| Crystal | Symmetry | Theory | Average volume per atom [Å³ per atom] |
|---|---|---|---|
| MgZrSb2 | R-3m | DFT (LDA) | 24.5 |
| MoZrSe₅ | I4mm | DFT-PBEsol | 40.1 |